DFT results

Calculations on C at the N position (site 6 of 8) in Sn₂GeSi₃N₈ [Pm] (12.5% C substitution) with PBE yield a net spin magnetic moment per cell of 1 μB and a largest single-site spin moment (m_max) of 0.426 μB.

With r2SCAN, we obtain for a neutral Mg vacancy in MgGa₂GeN₄ [I4̄] (32 atoms per supercell) a net spin magnetic moment per cell of 2 μB and a largest single-site spin moment (m_max) of 0.378 μB.

With HSEsol, we obtain for a neutral Cu interstitial in wurtzite BP [P63mc] (36-atom cell) (remark: doubtful) a net spin magnetic moment per cell of 0.232 μB and a largest single-site spin moment (m_max) of 0.011 μB.

Calculations on a neutral N self-interstitial in Ge₃Si₃N₈ [R3] (28 atoms per supercell) with PBE yield a net spin magnetic moment per cell of 1 μB and a largest single-site spin moment (m_max) of 0.303 μB.

Calculations on As at the Te position in KBiTe₂ [R3̄m] (doped at 1 in 14, biaxially strained by -0.8% in the (0001) plane) with r2SCAN yield a net spin magnetic moment per cell of 1 μB and a largest single-site spin moment (m_max) of 0.170 μB.

With r2SCAN, we obtain for a neutral Al vacancy (4-fold site) in sillimanite (Al₂SiO₅) [Pnma] (32 atoms per supercell) a net spin magnetic moment per cell of 3 μB and a largest single-site spin moment (m_max) of 0.731 μB.

With r2SCAN, we obtain for vanadium at the Zr position (site 3 of 3) in ZrSiC₂ [P3m1] (16.7% V substitution) (remark: doubtful: the moment doesn't fit the electron count, so bands are partly filled on this k-mesh) a net spin magnetic moment per cell of 0.755 μB and a largest single-site spin moment (m_max) of 0.702 μB.

With PBEsol, we obtain for B at the C position (site 3 of 5) in SnSi₄C₅ [Cm] (1 of 15 replaced) (remark: doubtful) a net spin magnetic moment per cell of 0.333 μB and a largest single-site spin moment (m_max) of 0.050 μB.

With r2SCAN, we obtain for Ge at the B position in BaGaBO₃H₂ [P6₃/m] (25% Ge substitution) a net spin magnetic moment per cell of 1 μB and a largest single-site spin moment (m_max) of 0.236 μB.

Calculations on a neutral Al-on-As antisite in Al2AsP [P-4m2] (32-atom cell) with PBE yield a net spin magnetic moment per cell of 1.99 μB and a largest single-site spin moment (m_max) of 0.192 μB.

Calculations on Fe at the Mo position in WMoTe₄ [P6̄m2] (1 of 4 replaced) with LDA yield a net spin magnetic moment per cell of 2 μB and a largest single-site spin moment (m_max) of 1.996 μB.

With vdW-DF-C09, we obtain for a neutral P vacancy in Al₄SbPAs₂ [Pm] (32 atoms per supercell) (remark: doubtful: the moment doesn't fit the electron count, so bands are partly filled on this k-mesh) a net spin magnetic moment per cell of 0.851 μB and a largest single-site spin moment (m_max) of 0.188 μB.

With PBEsol, we obtain for H at the O position (next to 1 Ti) in macedonite (lead(II) titanate) (8.33% H substitution) (remark: doubtful: the moment doesn't fit the electron count, so bands are partly filled on this k-mesh) a net spin magnetic moment per cell of 0.870 μB and a largest single-site spin moment (m_max) of 0.270 μB.

Calculations on B substituting for C (site 1 of 6) in SnSi5C6 [P3m1] (1 in 18) with HSE06 (remark: doubtful) yield a net spin magnetic moment per cell of 0.109 μB and a largest single-site spin moment (m_max) of 0.021 μB.

Calculations on a neutral Cd vacancy (site 2 of 2) in Cd₂HgZn₂S₅ [R3m] (30 atoms per supercell) with r2SCAN+rVV10 (remark: doubtful: the moment doesn't fit the electron count, so bands are partly filled on this k-mesh) yield a net spin magnetic moment per cell of 1 μB and a largest single-site spin moment (m_max) of 0.200 μB.

Calculations on Lu at the Hf position in CdI2-type hafnium(IV) sulfide (doped at 1 in 9, biaxially strained by +3% in the (0001) plane) with r2SCAN+rVV10 (remark: doubtful) yield a net spin magnetic moment per cell of 0.006 μB and a largest single-site spin moment (m_max) of 0.000 μB.

Calculations on a neutral In vacancy in a sheet of BiInSe3 (20-atom cell) with PBE (remark: doubtful) yield a net spin magnetic moment per cell of 1.012 μB.

Calculations on a neutral P vacancy (next to 3 Al and 1 Ga) in InGaAl₂P₄ [P3m1] (32 atoms per supercell) with PBEsol (remark: doubtful: the moment doesn't fit the electron count, so bands are partly filled on this k-mesh) yield a net spin magnetic moment per cell of 0.668 μB and a largest single-site spin moment (m_max) of 0.041 μB.

With mBJ, we obtain for a neutral Cr vacancy in O3-type NaCrS2 [R-3m] (28-atom cell) a net spin magnetic moment per cell of 15 μB and a largest single-site spin moment (m_max) of 2.718 μB.

Calculations on Al at the Ti position in nickel orthotitanate [Fd3̄m] (12.5% Al substitution) with mBJ yield a net spin magnetic moment per cell of 31 μB and a largest single-site spin moment (m_max) of 1.736 μB.

Calculations on S at the Cl position (site 2 of 2) in Ca₆As₂Cl₃Br₃ [P4̄m2] (1 of 6 replaced) with PBEsol (remark: doubtful) yield a net spin magnetic moment per cell of 0.473 μB and a largest single-site spin moment (m_max) of 0.061 μB.

With mBJ, we obtain for Al substituting for Si (site 2 of 2) in HfZrSi2O8 [I-4m2] (1 in 6) (remark: doubtful) a net spin magnetic moment per cell of 1 μB and a largest single-site spin moment (m_max) of 0.212 μB.

With MS2, we obtain for Te substituting for I in a sheet of NbS2I2 (25% Te) a net spin magnetic moment per cell of 1 μB and a largest single-site spin moment (m_max) of 0.295 μB.

Calculations on Sb at the Si position in sinoite (disilicon dinitride oxide) (1 of 12 replaced) with r2SCAN yield a net spin magnetic moment per cell of 1 μB and a largest single-site spin moment (m_max) of 0.220 μB.